compound; symmetry; system; functional; remark; result; experimental value
trigonal C1 Si5; P3m1; boron atom occupying a carbon lattice site, site fraction 1/4; r²SCAN; doubtful: it includes the strain energy of another functional's geometry; substitution energy -0.89 eV; -
orthorhombic intermetallic TaW; Cmmm; -; GGA-PBE; -; formation energy -0.06 eV per atom; -
monoclinic ordered Hf0.5Ti0.5O2; P21; -; GGA-PBE; -; calculated band gap 2.48 eV; Hf0.5Ti0.5O2 (orthorhombic, Pbcn): optical gap = 3.42 eV (film, annealed, indirect allowed transition, XPS Hf:Ti 0.38:0.62, optical absorption)
monoclinic titanium tin selenide TiSnSe4; C2/m; -; PET-OMAD-S (machine-learned potential); doubtful: it includes the strain energy of another functional's geometry; formation energy -0.68 eV per atom; -
orthorhombic gallium aluminum antimonide Ga2AlSb3; C2221; (110) facet, 11.6 Å thick layer; HSE06@PBE; -; electron affinity 3.89 eV; -
rhombohedral intermetallic TaCu; R-3m; (11-20) facet, 9.7 Å thick layer; GGA-PBE; doubtful; density of states within about 0.2 eV of the Fermi level 0.753 states/eV per atom; -
trigonal lanthanum yttrium oxide La3YO6; P3m1; neutral oxygen vacancy (site 6 of 6), supercell size: 30 atoms, reference: pure elements; GGA-PBEsol; -; formation energy 6.30 eV; -
rocksalt zirconium nitride; Fm-3m; neutral nitrogen vacancy, 32 atoms/cell; r²SCAN; -; density of states within about 0.4 eV of the Fermi level 0.347 states/eV per atom; -
tetragonal cerium silver antimonide CeAgSb2; P4/nmm; (100) facet, 4.4 Å thick layer; GGA-PBEsol; -; magnetic moment 0.22 μB per atom; -
ZrMoN2; P-6m2; C substituting for N, 1 in 18; GGA-PBEsol; -; density of states within about 0.4 eV of the Fermi level 0.520 states/eV per atom; -
TaNbN2; Pm; neutral Nb vacancy (site 2 of 3), 24-atom cell; GGA-PBE; -; "mean outward shift of the defect site's first shell of neighbours 0.103 Å; largest shift of a host atom 0.114 Å"; -
monoclinic intermetallic AgIn; C2/m; (100) facet, 14.3 Å thick layer; WC; -; density of states within about 0.2 eV of the Fermi level 0.330 states/eV per atom; -